First-principles data

AlNOF₄ (Pmmn, no. 59) by r2SCAN+rVV10 → volume 10.9 Å³/atom
Li13I17 (Fmm2) by r2SCAN+D4 → volume 30.0 Å³/atom
KInSb3P (Pnma) by r2SCAN meta-GGA → volume 32.4 Å³/atom
CaLa₃Si₈ (P6/mmm, no. 191) by DFT (PBEsol) → volume 20.7 Å³/atom